Calculated properties

## Ti12Ta8PdPt2Au9C16 (space group P-3m1)
r²SCAN results
remark: with spin-orbit coupling
ΔE vs. competing phases: 46 meV per atom

## Tl4SiCS6 (space group P-1)
r2SCAN+rVV10 results
ΔE vs. competing phases: 69 meV per atom
cohesive energy (E_coh): 3.77 eV/atom

## Ti29N31 (space group P-1)
r²SCAN results
ΔE vs. competing phases: -6 meV per atom
cohesive energy (E_coh): 6.65 eV/atom
N(EF): 0.30 per eV per atom

## YSc2Mo4Ge2Si2 (space group Immm)
r²SCAN results
ΔE vs. competing phases: 118 meV per atom
N(EF): 0.56 per eV per atom

## Ti4Pt2B9 (space group P3m1)
r²SCAN results
ΔE vs. competing phases: 82 meV per atom
cohesive energy (E_coh): 6.59 eV/atom
N(EF): 0.27 per eV per atom

## Ni18ZnGa11Al6 (space group Pm)
r²SCAN results
ΔE vs. competing phases: 20 meV per atom
N(EF): 0.40 per eV per atom

## Al2SbAs (space group Pmn21)
r2SCAN+rVV10 results
ΔE vs. competing phases: 24 meV per atom
cohesive energy (E_coh): 3.74 eV/atom

## WReCo2P2 (space group Pmn21)
r²SCAN results
remark: with spin-orbit coupling
ΔE vs. competing phases: 51 meV per atom

## Ti8VB18 (space group P6/mmm)
r²SCAN results
ΔE vs. competing phases: 1 meV per atom
N(EF): 0.17 per eV per atom

## Sr3AcAl8 (space group Pmma)
r²SCAN results
ΔE vs. competing phases: 29 meV per atom
N(EF): 0.30 per eV per atom

## Rh5AgSn2 (space group I41/amd)
r²SCAN results
ΔE vs. competing phases: 49 meV per atom
N(EF): 0.59 per eV per atom

## HoIrSb (space group P-62m)
r²SCAN results
ΔE vs. competing phases: 25 meV per atom
N(EF): 0.51 per eV per atom